First-principles data

1. amorphous Al2O3 with 7.2 OH per nm², reaction Mo(CO)6 → Mo(CO)5* + CO at a full inhibitor layer of butylamine (bound by BuNH2 + OH* → C4H10N* + H2O; 3.6 per nm²), 1.11 nm² cell: r2SCAN+rVV10 (remark: an unconfirmed saddle; one patch of a glass that a learned potential made; the slab has a lower form) TS bond length of the reacting Mo–O pair 2.79 Å, TS bond length of the reacting Mo–C pair 2.91 Å
2. bare W(110) surface, reaction MoO2Cl2 → MoOCl2* + O* at a full inhibitor layer of butanal (bound by butanal → C4H7O* + ½ H2; 4.0 per nm²), 1.48 nm² cell: r2SCAN+rVV10 (remark: the inhibitors move aside, over an unknown barrier) TS bond length of the reacting Mo–O pair 2.57 Å, TS bond length of the reacting Mo–W pair 3.05 Å, TS bond length of the reacting O–W pair 3.43 Å
3. amorphous Si₃N₄, surface groups: 4.3 NH₂/nm² + 4.3 NH/nm², reaction [CH3O3S]* + MoCl5 → Cl* + [CH3O3S]MoCl4 at a full inhibitor layer of methanesulfonic acid (bound by MeSO3H + NH2* → CH3SO3* + NH3; 3.4 per nm²), 1.16 nm² cell: r2SCAN+rVV10 (remark: one patch of a glass that a learned potential made; the slab has a lower form) TS bond length of the reacting Mo–O pair 3.61 Å, TS bond length of the reacting Cl–Si pair 2.55 Å, TS bond length of the reacting Mo–Cl pair 2.46 Å, TS bond length of the reacting O–Si pair 1.93 Å
4. bare Mo(110), reaction MoO2Cl2 → MoOCl2* + O* at a full inhibitor layer of methanethiol (bound by MeSH → CH3S* + ½ H2; 7.8 per nm²), 1.54 nm² cell: r2SCAN+rVV10 d_short(Mo-O) of the reacting pairs at the TS 2.13 Å, longer of the two reacting Mo-O distances at the TS 2.56 Å
5. a-SiO₂ (4.1 OH/nm²), reaction MoF6 → MoF5* + F* at a full inhibitor layer of trimethoxy(propyl)silane (bound by Si(nPr)(OMe)3 + H* → SiC5H13O2* + CH4O; 2.8 per nm²), 1.45 nm² cell: r2SCAN+rVV10 (remark: an inhibitor lifts off the surface, over an unknown barrier; an unconfirmed saddle; includes a rearrangement of the surface; one patch of a glass that a learned potential made; the slab has a lower form) TS bond length of the reacting Mo–O pair 2.28 Å, TS bond length of the reacting F–Si pair 2.16 Å, TS bond length of the reacting Mo–F pair 1.96 Å, TS bond length of the reacting O–Si pair 1.75 Å
6. clean TiN(100) surface, reaction [C2H3O2]* + Mo(cht)(CO)3 → [C2H3O2]Mo(cht)(CO)2* + CO (Mo(cht)(CO)3 = tricarbonyl(cycloheptatriene)molybdenum) at a full inhibitor layer of acetic acid (bound by AcOH → C2H3O2* + ½ H2; 5.6 per nm²), less one molecule per cell,, 1.78 nm² cell: r2SCAN+rVV10 (remark: a spectator ligand has slipped on or left its metal; an unconfirmed saddle) TS bond length of the reacting Mo–O pair 2.24 Å, TS bond length of the reacting Mo–C pair 3.52 Å